Computed values

[transition-state theory on rev-vdW-DF2//r²SCAN+rVV10] Si(001)-(2×1):H surface, apart from the reacting sites, reaction SbH3(g) → SbH2* + H* (dissociative adsorption) at the two atoms of one dimer (bare Ge and bare Ge), 2.36 nm² supercell (remark: r2SCAN+rVV10 missed its lab check on barriers): log10 k (s⁻¹) for barrier crossing from the adsorbed state, 800 °C = 10.1, log10 k (s⁻¹) for barrier crossing from the adsorbed state, 1000 °C = 10.4
[HSE06 ΔSCF on r²SCAN geometries] amorphous InGaZnO4 (cooled at 3 K/ps), O atom (of a hydroxyl; neighbours Zn at 2.02 Å (which has 4 O), In at 2.17 Å (5 O), In at 2.32 Å (5 O); H at 0.990 Å; 0.99 Å from the defect) at interstitial H (charge -1; as a hydroxyl; nearest metals In at 2.5 Å, Zn at 2.6 Å, In at 2.6 Å, Ga at 2.8 Å and Zn at 2.8 Å) (remark: a learned potential made the glass; it may ionize in a larger cell; metals trap two of the electrons, and in HSE06 such forms are almost never as stable as charge +1; without the cell's charged background, about 0.2 eV higher per unit of positive charge): O 1s binding energy relative to the average for oxygen in the defect-free film = 1.74 eV
[B3LYP-D4/C-PCM] first transition state in the aqueous cleavage of the Si-O bond of SiF3-OGe(OH)3 (a cluster model of SiGe's oxide) by HF, 3 further explicit waters, etchant at 1 mol/L, associative path; at this point: Si-F forms: Si–O(leaving group) distance = 1.583 angstrom, imaginary-mode frequency νi (magnitude) = 66 cm^-1, bond-forming Si–F distance = 2.580 angstrom, forming bond–leaving group bond angle = 82 degrees
[r²SCAN+rVV10] a-SiN:H with 20 at.% H (Si44N62H26 model), one Kr atom, static, min.-energy site, 1 cell, d(center–nearest atom) = 0.73 Å in pristine glass, min. contact d(Kr···H) = 2.29 Å (remark: the glass is a bond-switching model): harmonic vibrational frequency of the guest's highest mode with the glass atoms frozen = 140 cm^-1, 2nd highest harmonic vibrational wavenumber of the guest in the rigid glass = 80 cm^-1, ω_harm of the guest (3rd highest mode, fixed host) = 50 cm^-1